Calculated properties

## MoHCp adsorbed on Mo(110)
rev-vdW-DF2 results
d_min(Mo_ads-Mo_surf): 2.42 Å
nearest-neighbour C_ads–Mo_surf distance: 2.15 Å
nearest-neighbour H_ads–Mo_surf distance: 1.87 Å
length of the longest C-C bond within the adsorbed species: 1.49 Å
internal Mo-C bond length of the adsorbate: 2.52 Å
internal Mo-H bond length of the adsorbate: 1.88 Å

## otherwise H-passivated Si(001)-(2×1) surface, band of the symmetric Si-H stretch of SiH2 bonded to Cl and Sn (one mode per cell) at the reacting site after the step SiH2Cl2(g) → SiH2Cl* + Cl* (at the two atoms of one dimer (bare Si and bare Sn)), 2.4 nm² surface cell
DFT (PBEsol) results
remark: the product may have lower forms
average length of the bonds undergoing the stretching vibration: 1.498 Å

## reaction Mo(N(CH3)2)2* → Mo(CH3NCH2)(N(CH3)2)* + H* on Si-terminated Mo3Si(110)
rev-vdW-DF2 results
remark: this method missed its lab check; the barrier may be too low, as DFT didn't follow the whole path
activation energy from the adsorbed reactant: 0.99 eV

## amorphous InGaZnO4 with 6.9 OH per nm², Cl atom (in Cl4Ta; bonded to Ta) of reacted TaCl5 (split into Cl4Ta (on In and O) and Cl (on Ga)), coverage 0.86 per nm²
r²SCAN+rVV10 results
remark: one small patch, and a learned potential made the glass; the surface is metastable, as it has a lower form; other products may be lower
d_Cl-Ta: 2.36 Å
height relative to the topmost heavy atom of the surface before adsorption: 2.8 Å

## the reaction NbF2* + H* → NbF* + HF* on Si-terminated NbSi2(10-12)
RPBE//rev-vdW-DF2 results
remark: this method puts whole depositions too far uphill; the surface itself rearranges
energy of reaction with all species adsorbed separately: 0.80 eV

## bare α-Al2O3(0001), surface Al atom (bonded to 3 O, and to N of the adsorbate; 0.3 Å above the adsorbate-free surface's top heavy atom; one of 2 alike) beside intact adsorbed SiMe2(NMe2)2, coverage 0.73 per nm²
HSE06 ΔSCF on r²SCAN+rVV10 geometries results
remark: its lab check passed, but had no case like this; its calibration, in a metal, may not carry over; at best metastable, as a reacted form is lower
Al 2p3/2 XPS binding energy referred to the vacuum level of the surface before adsorption and calibrated to a single measured peak: 78.24 eV

## the aqueous cleavage of the Si-O bond of SiF3-OSi(OH)3 (a cluster model of SiO2) by F⁻, 3 further explicit waters, etchant at 1 mol/L, associative path
ωB97M-V/SMD//B3LYP-D4 results
remark: this method missed its lab check
relative Gibbs energy of the pre-reactive complex (25 °C, separated reactants as zero): 14.7 kJ/mol
relative free energy ΔG of the adduct IM1 at 25 °C (separated reactants taken as zero): -43.0 kJ/mol
G(TS2) − ΣG(isolated reactants) for the Si–O bond-forming step at 25 °C: -16.2 kJ/mol
ΔG of the second intermediate vs. separated reactants (adduct, 25 °C): -34.3 kJ/mol
Gibbs free energy of TS3 (3 H transfers) relative to the separated reactants at 25 °C: -0.8 kJ/mol
Gibbs free energy of the third intermediate (adduct) relative to the separated reactants at 25 °C: -14.7 kJ/mol

## Σ3 (111)[1-10] symmetric tilt CSL boundary in CsCl-type NiAl with Al substituted by Mn, one impurity atom per 0.57 nm²
RPBE results
remark: not checked against measurements
Rice-Wang ΔW_sep per solute, most favorable free-surface site on either side of the fracture (< 0 embrittling): -0.08 eV

## second intermediate in the aqueous cleavage of the Si-H bond of Si(SiH3)3-H (a cluster model of silicon) by OH⁻ with N(CH3)4⁺, 3 further explicit waters, etchant at 1 mol/L, its parts already together, associative path; at this point: with the bond broken and a new group on the center
ωB97M-V/SMD//B3LYP-D4 results
IAO net charge q(Si) of the central atom: 0.51 e
intrinsic atomic orbital (IAO) charge of the departing hydrogen: -0.63 e
Wiberg bond index of the newly formed Si–O bond: 0.77

## gas-phase reaction Hf(CH3O)3Cp + SiH3NHSiH3 → Hf(N(SiH3)2)(CH3O)3 + CpH, second reactant: a molecular model of an imide bridge; surface modeled: silicon nitride
PW6B95-D3(BJ)//ωB97X-D3(BJ) results
remark: not checked against measurements
activation enthalpy at 298 K relative to the separated reactants on the singlet surface: 96.2 kJ/mol

## amorphous phase of In-Ga-Zn-O with 10:1:1 cation stoichiometry, In atom (bonded to 5 O; to 6 O without the defect; 2.34 Å from the defect) at an O vacancy holding two H (charge +2; as one H on metal and a hydroxyl; the missing O was bonded to 4 In; nearest metals In at 2.1 Å, In at 2.2 Å, In at 2.3 Å, In at 2.3 Å and In at 3.4 Å)
HSE06 on r²SCAN geometries results
remark: such values missed their lab check, which had only other elements; a learned potential made the glass
¹¹⁵In C_Q: 280 MHz

## β-Si3N4, Si–O complex (Si_N–O_i), q = 0, S = 1/2, 3-fold coordinated N site with a mean Si–N distance of 1.74 Å, approximate C1 symmetry
PBEsol on HSE06 geometries results
remark: this charge is never the stable one
spin population summed over all N atoms: 0.25 electrons
spin population summed over all O atoms: 0.05 electrons
spin population summed over all Si atoms: 0.70 electrons

## gaseous GeCl2(PH3), name: dichloro(phosphine)germanium
ωB97X-D3(BJ) results
Hirshfeld charge on Ge: 0.21 e
q_Hirshfeld per Cl atom: -0.24 e
net charge on coordinated phosphine from Hirshfeld population analysis: 0.28 e

## clean (111) surface of copper, reaction Ru(tmm)(CO)3 → Ru(CO)3* + tmm* (Ru(tmm)(CO)3 = tricarbonyl(trimethylenemethane)ruthenium) at a full inhibitor layer of butylphosphonic acid (bound by BuPO3H2 → PC4H10O3* + ½ H2; 5.4 per nm²), 10 Pa gas pressure, 1.48 nm² cell
transition-state theory on r²SCAN+rVV10 results
remark: not checked against measurements; a surface atom is drawn up, over an unknown barrier; from a constrained structure, not a true saddle; its electronic state is in doubt; with estimated vibrations
Arrhenius activation energy of the reaction from the adsorbed state at 250 °C: 3.38 eV
log10 of the prefactor of the reaction from the adsorbed state in s⁻¹ at 250 °C: 13.3
log10 k_fwd (k_fwd in s⁻¹, adsorbed reactant) at 250 °C: -19.3
log10 of the reactive sticking coefficient at 250 °C: -34.3

## hydroxylated monoclinic HfO2(-111), with 2.3 terminal OH and 2.3 bridging OH per nm², band of the O-H stretch of OH bonded to two Hf (the lower in wavenumber of 2 such; one mode per cell) at the reacting site after the step O-HfCl3* + H2O → O-HfCl2(OH)* + HCl (earlier: HfCl4 binds at O-H and loses Cl as HCl), 1.3 nm² cell
DFT (PBEsol) results
remark: not checked against measurements; the product may have lower forms; rough, from few k-points
integrated IR absorption intensity per cell, summed over both in-plane polarisations: 140 km/mol

## OH-terminated amorphous SiO2 (4.1 OH nm⁻²), reaction O-H* + Hf(NMe2)4 → O-Hf(NMe2)3* + HNMe2 (Hf(NMe2)4 = tetrakis(dimethylamido)hafnium) at a full inhibitor layer of bis(dimethylamino)dimethylsilane (bound by SiMe2(NMe2)2 + H* → SiC4H12N* + C2H7N; 2.1 per nm²), less one molecule per cell,, 10 Pa gas pressure, 1.45 nm² cell
transition-state theory on optB88-vdW//r²SCAN+rVV10 results
remark: not checked against measurements; one patch of a glass that a learned potential made; the reference layer relaxed to a lower form; the slab has a lower form; with estimated vibrations
Ea,des of the gaseous product at 250 °C (Arrhenius): 0.56 eV
log10 of the first-order rate constant for desorption of the gaseous product in s⁻¹ at 250 °C: 11.4